We ran HSE06 (partly with r²SCAN force constants) + T-matrix and Boltzmann transport on Ta in an interstitial position (Ta_i) in 3C-carborundum (charge +3, no free-carrier scattering, 1e20 defects/cm³) (remark: the same calculation in r2SCAN missed its lab check on dopants that give free carriers; the defect's scattering is probably a little low; may not be converged in the phonon mesh; from a small supercell, whose images affect the defect strongly; rough, as a distortion around the defect is nearly unstable) and found that its reduction of the lattice thermal conductivity at 300 K is 79 % and its added thermal resistivity at 300 K is 7.0 m K/kW.